First-principles data

Compound & Symmetry & Theory & Remark & Net magnetic moment [μB/atom] & experiment \\
\hline
ordered Ba1.5Sr0.5Ge & P-62m, hexagonal & r2SCAN & - & 0.0 & - \\
Ag32O16N16SeS7 & P1, triclinic & r²SCANh & - & 0.0 & - \\
Ra2RhH6 & Fm-3m & r2SCAN & - & 0.0 & - \\
Ta4TlTe2 & I4/mmm & r2SCAN & - & 0.0 & - \\
Zn3Re4Si5O6N10 & Pm, monoclinic & PBEsol & - & 0.0 & - \\
Gd3Si6N11 & P4bm & r²SCAN+rVV10 & the magnetic order is undecided & 0.3 & - \\
Gd2V2O2Se3 & R-3m, rhombohedral & r2SCAN & - & 0.0 & - \\
SrIn2As2 & P6_3/mmc, hexagonal & r²SCAN+rVV10 & - & 0.0 & - \\
GaAlS3 & P31c, trigonal & r2SCAN & - & 0.0 & - \\
Cs2Mo3O10 & C2/c & r2SCAN & - & 0.0 & - \\
BaIrTe3 & Pnma, orthorhombic & r2SCAN & - & 0.0 & - \\
Zr3Ti2Si3 & Fmm2, orthorhombic & r2SCAN & - & 0.3 & - \\
LaMoSbO6 & P-42_1m, tetragonal & r2SCAN & - & 0.0 & - \\
Ca10V6O25 & P-6, hexagonal & r2SCAN & - & 0.0 & - \\
MgCdSiS4 & I-4 & r²SCAN+rVV10 & - & 0.0 & - \\
YAgTe2 & P-42_1m, tetragonal & r²SCANh & - & 0.0 & - \\
CoHPO3·H2O & Pc, monoclinic & r²SCAN+U+rVV10 & - & 0.0 & - \\
Ga23Sn2As11P12 & P3m1, trigonal & HSE06 & - & 0.0 & - \\
KTlMgSnO4 & R3c & r2SCAN & - & 0.0 & - \\
Ti2Nb4N3Cl5F & Cm, monoclinic & r²SCAN+D4 & the magnetic order is undecided & 0.0 & - \\
orthorhombic zinc germanium nitride & - & HSE06 & - & 0.0 & - \\
Th2InSb & R-3m & r²SCAN+rVV10 & - & 0.0 & - \\
Pd7Al8 & Pm-3m, cubic & r2SCAN & - & 0.0 & - \\
ZrSiO4 (zirconium silicate) & I4_1/amd, tetragonal & r2SCAN & - & 0.0 & - \\
ilmenite sodium antimonate & R-3, rhombohedral & r²SCAN+rVV10 & - & 0.0 & - \\
K2BaSiTe4 & P-42_1c, tetragonal & r2SCAN & - & 0.0 & - \\
NaSr2Co8Al6Ge2 & P4/mmm & r2SCAN & - & 0.0 & - \\
Y6PtTe5 & P-3m1, trigonal & r²SCAN+D4 & - & 0.0 & - \\
As2Se2S & P2_1/m, monoclinic & r²SCAN+rVV10 & - & 0.0 & - \\
Bi2MoO6 & P21 & r²SCAN+rVV10 & - & 0.0 & - \\
Zr14O3N13 & Pm, monoclinic & r2SCAN & - & 0.0 & - \\
C15 ZrFe2 & Fd-3m & r2SCAN & - & 1.2 & saturation moment per atom 1.04 μB (cubic Laves, polycrystal, 4.2 K, saturation magnetization) \\